amorphous HfO2 with 6.7 OH per nm², reaction C6H15Si* + H2O → C6H16OSi + H* at a full inhibitor layer of butyl(dimethylamino)dimethylsilane (bound by SiMe2(nBu)(NMe2) + H* → SiC6H15* + C2H7N; 2.5 per nm²), 1.19 nm² cell, gas at 10 Pa
functional: transition-state theory on ωB97M-V//r²SCAN+rVV10
remark: r2SCAN+rVV10 missed its lab check on layers' densities and losses; one patch of a glass that a learned potential made; other bonds change too; the loss may only thin the layer; the saddle may be that of another motion; with estimated vibrations
log10 of the net rate per site in s⁻¹, ignoring competing reactions (150 °C): -7.2
log10 of the net rate per site in s⁻¹, ignoring competing reactions (250 °C): -4.2
log10 of the net rate per site in s⁻¹, ignoring competing reactions (350 °C): -2.2
log10 of the net rate per site in s⁻¹, ignoring competing reactions (450 °C): -1.0